{"compound": "Cu3Ag3Sn2Sb2", "space_group": "Pm, No. 6", "method": "HSE", "remark": "doubtful", "DOS within ~0.2 eV of EF [states/eV per atom]": 0.337}
{"compound": "BaCuSO", "space_group": "Pmmm, No. 47", "system": "+0.75% strain applied along the [001] axis", "method": "DFT-LDA", "DOS within ~0.2 eV of EF [states/eV per atom]": 0.433, "avg. Fermi velocity vF [10⁵ m/s]": 4.208}
{"compound": "TaPt3", "space_group": "I4/mmm, No. 139", "method": "DFT-LDA", "DOS within ~0.2 eV of EF [states/eV per atom]": 0.346}
{"compound": "Zr2PdSi2", "space_group": "Immm, No. 71", "system": "ε = +3% along [010], all other strain components zero", "method": "MS1", "DOS within ~0.2 eV of EF [states/eV per atom]": 0.579, "strain energy [meV per atom]": 12.03, "uniaxial stress σ (positive in tension) [GPa]": 7.384}
{"compound": "TiTa2Mo5", "space_group": "I4/mmm, No. 139", "system": "+0.8% strain applied along the [110] axis", "method": "GGA-PBEsol", "DOS within ~0.2 eV of EF [states/eV per atom]": 0.746, "strain energy [meV per atom]": 0.483, "uniaxial stress σ (positive in tension) [GPa]": 1.514}
{"compound": "RuZrNbN2", "space_group": "R3m, No. 160", "system": "ε = -3% along [0001], all other strain components zero", "method": "TM", "DOS within ~0.2 eV of EF [states/eV per atom]": 0.578}
{"compound": "Sc6N", "space_group": "P-31m, No. 162", "method": "GGA-PBEsol", "DOS within ~0.2 eV of EF [states/eV per atom]": 1.615}
{"compound": "MgCoCuZn", "space_group": "Pmmm, No. 47", "system": "fixed MgRhCuZn cell", "method": "DFT-LDA", "DOS within ~0.2 eV of EF [states/eV per atom]": 0.578, "avg. Fermi velocity vF [10⁵ m/s]": 3.253, "maximum atom-resolved spin moment [Bohr magnetons]": 0.000}